Within sX-LDA, Ba₂Zn₂PAsO [Cm, #8] is found to have a theoretical band-gap energy of 1.28 eV. Within HSE06 hybrid DFT, GeH₂Cl₂ [C2/m, #12] is found to have a theoretical band-gap energy of 3.60 eV. ordered Al₃Te₃.₅Se₀.₅ [Pm, #6] (at 0.5 GPa) was studied in vdW-DF-cx, where its theoretical band-gap energy equals 0.00 eV. Within HSE06 hybrid DFT, ordered TlAgSe₀.₅S₀.₅ [Pmma, #51] is found to have a theoretical band-gap energy of 1.05 eV. Within r2SCANh, Ga4Al3InAs6Sb2 [Cm] is found to have a theoretical band-gap energy of 1.07 eV. Within HSE06 hybrid DFT, C6H6Cl6FeO9Ru2 [P-1] (at 1 GPa) is found to have a theoretical band-gap energy of 3.16 eV. C₃H₂₀N₄O₁₀ [Fmm2, #42] (at 3 GPa) was studied in vdW-DF3-opt2, where its theoretical band-gap energy equals 5.06 eV. Within HISS, CClN [Pmmn, #59] is found to have a theoretical band-gap energy of 7.79 eV.